Crystal; Space group; Case; Theory; Remark; Result
Sc2IrCoGa4; Amm2; -2% biaxial strain in the (001) plane; SCAN+rVV10; -; electronic DOS in a window of about ±0.2 eV centered on the Fermi energy 0.658 states/eV per atom
orthorhombic GaB2As2Sb; Imm2; -; DFT-LDA; -; electronic DOS in a window of about ±0.2 eV centered on the Fermi energy 0.101 states/eV per atom
trigonal Ti3TaZn2C2; P3m1; -; HISS+SOC; -; electronic DOS in a window of about ±0.2 eV centered on the Fermi energy 0.377 states/eV per atom
tetragonal NiCo2Ge2; P4/mbm; -; vdW-DF-C09; -; electronic DOS in a window of about ±0.2 eV centered on the Fermi energy 0.705 states/eV per atom
Cr2Mn; C2/m; +3% biaxial strain in the (010) plane, other dimensions held; r2SCAN meta-GGA; -; "electronic DOS in a window of about ±0.2 eV centered on the Fermi energy 1.201 states/eV per atom; strain-induced change in total energy 39.91 meV atom⁻¹; ⟨σ∥⟩ (tension positive) 18.03 GPa"
anti-NiAs-type niobium nitride; -; -; LAK; -; "electronic DOS in a window of about ±0.2 eV centered on the Fermi energy 0.165 states/eV per atom; Fermi velocity averaged over the Fermi surface 4.500 10⁵ m/s"
hcp copper; -; -; sX-LDA; -; "electronic DOS in a window of about ±0.2 eV centered on the Fermi energy 0.227 states/eV per atom; Fermi velocity averaged over the Fermi surface 14.53 10⁵ m/s"
trigonal SrCaAu2In2; P-3m1; -; HSE06 hybrid DFT; -; electronic DOS in a window of about ±0.2 eV centered on the Fermi energy 0.389 states/eV per atom
tetragonal Ti3Ru2Fe; P4/mmm; at 12 GPa; DFT (PBEsol); -; electronic DOS in a window of about ±0.2 eV centered on the Fermi energy 0.322 states/eV per atom
tetragonal TaCo4Ti5; P4/mmm; -; MS-PBEl; doubtful: the cells may be in different spin or electronic states, so their differences needn't come from the stated change; electronic DOS in a window of about ±0.2 eV centered on the Fermi energy 1.121 states/eV per atom
monoclinic ScCrW4; Cm; at 3 GPa; r2SCAN meta-GGA; -; electronic DOS in a window of about ±0.2 eV centered on the Fermi energy 0.674 states/eV per atom
rhombohedral IrNiSi4; R-3m; +0.8% uniaxial strain along [0001]; WC; -; electronic DOS in a window of about ±0.2 eV centered on the Fermi energy 0.218 states/eV per atom
orthorhombic Pd3Ag2Bi; Cmmm; -; HSE06 hybrid DFT; -; electronic DOS in a window of about ±0.2 eV centered on the Fermi energy 0.316 states/eV per atom
tetragonal ZrIr2Au; P4/mmm; +2% uniaxial strain along [001]; v2-sregTM; -; "electronic DOS in a window of about ±0.2 eV centered on the Fermi energy 0.786 states/eV per atom; Fermi velocity averaged over the Fermi surface 3.242 10⁵ m/s"
ScRuSn5; P4/mmm; -; WC; -; electronic DOS in a window of about ±0.2 eV centered on the Fermi energy 0.524 states/eV per atom
Zr6MnSn2; P-62m; at 2 GPa; DFT (PBEsol); -; electronic DOS in a window of about ±0.2 eV centered on the Fermi energy 1.075 states/eV per atom